Simulation summary

Formula & Theory & Remark & Migration energy of the Mo–vacancy pair on W sites [eV] \\
\hline
Mo in bcc W (lattice diffusion) & PBEsol & the same calculation in r2SCAN missed its lab check & 1.73 \\